Simulation summary

gallium aluminum nitride (GaAl$_2$N$_3$) (Cmc2$_1$, no. 36)
functional: HSE06 with spin-orbit coupling where it matters, over all directions
conduction-band effective mass: 0.30 m₀

Ag2ZnSiS4 (Pc), carriers: electrons
functional: HSE06 with spin-orbit coupling where it matters, over all directions
conduction-band effective mass: 0.24 m₀

CuSCN (P63mc)
functional: r2SCAN, without spin-orbit coupling, over all directions
conduction-band effective mass: 0.86 m₀

Ca2VO3 (P-3m1)
functional: r2SCAN+rVV10
conduction-band effective mass: 1.77 m₀

silver zinc gallium telluride (AgZnGaTe$_3$) (Cm, no. 8)
functional: r2SCAN+rVV10
conduction-band effective mass: 0.11 m₀

tricalcium tellurate (R$\bar{3}$, no. 148)
functional: r2SCAN+rVV10
conduction-band effective mass: 0.61 m₀

calcium gallium oxide (CaGa$_4$O$_7$) (C2/c, no. 15)
functional: r2SCAN, without spin-orbit coupling, over all directions
conduction-band effective mass: 0.38 m₀

Tl6WO12 (R-3)
functional: HSE06 with spin-orbit coupling where it matters, over all directions
conduction-band effective mass: 0.19 m₀

BaSn(AsO$_4$)$_2$ (C2/m, no. 12)
functional: HSE06 with spin-orbit coupling where it matters, over all directions
conduction-band effective mass: 0.47 m₀

Ag$_2$CdSiO$_4$ (I$\bar{4}$, no. 82)
functional: HSE06 with spin-orbit coupling where it matters, over all directions
conduction-band effective mass: 0.35 m₀

ilmenite-type magnesium titanium trioxide
functional: HSE06 with spin-orbit coupling where it matters, over all directions
conduction-band effective mass: 4.27 m₀

bismuth scandium telluride (BiScTe$_3$) (R3m, no. 160)
functional: r2SCAN, over all directions
conduction-band effective mass: 0.91 m₀

Ga$_2$TeS$_2$ (I4$_1$md, no. 109)
functional: r2SCAN+rVV10, without spin-orbit coupling, over all directions
conduction-band effective mass: 0.43 m₀

CaB2C6 (Fmm2)
functional: HSE06 with spin-orbit coupling where it matters, over all directions
conduction-band effective mass: 0.26 m₀

strontium zirconium titanium oxide (Sr$_4$Zr$_3$TiO$_{12}$) (P$\bar{1}$, no. 2)
functional: r2SCAN+rVV10
conduction-band effective mass: 0.87 m₀

Au$_2$SiO$_3$ (P2$_1$2$_1$2$_1$, no. 19)
functional: r2SCAN, without spin-orbit coupling, over all directions
conduction-band effective mass: 1.36 m₀